Computed values

r2SCAN meta-GGA predicts that Cu diffusion along the coincidence interface of Ru(0001) with N-terminated TiN(111) (matched at 16:13 surface cells, rotated by 13.9°, TiN strained by 0.3% and 0.3%) (remark: this method missed its lab check; an idealized interface; not relaxed in its magnetic state) has a Q along [2-1-10] (formation + migration) of 2.98 eV, a Q along [01-10] (formation + migration) of 2.98 eV, a change in diffusion activation energy from bulk to boundary (direction of lowest activation energy) of -1.76 eV and an activation enthalpy of s·δ·Dgb relative to volume diffusion, lowest-energy direction of -2.55 eV.
RPBE predicts that migration of S atoms through the bulk rhodium lattice (remark: the same calculation in r2SCAN missed its lab check) has an activation energy of diffusion, Ea, with any defect formation energy included of 2.07 eV.
r2SCAN meta-GGA predicts that Cl diffusion along the Σ13 (431)[-111] symmetric tilt grain boundary in fcc Cu (remark: this method missed its lab check) has a Q along [-111] (formation + migration) of 1.24 eV and a Q along [2-57] (formation + migration) of 1.24 eV.
r2SCAN meta-GGA gives Mn diffusion along the coincidence interface of Ru(0001) with β-Si3N4(0001) (matched at 25:3 surface cells, rotated by 30°, Si3N4 strained by 2.6% and 2.6%) (remark: this method missed its lab check; an idealized interface) a Q along [2-1-10] (formation + migration) of 3.07 eV, a Q along [01-10] (formation + migration) of 3.07 eV, a change in diffusion activation energy from bulk to boundary (direction of lowest activation energy) of -1.91 eV and an activation enthalpy of s·δ·Dgb relative to volume diffusion, lowest-energy direction of -2.69 eV.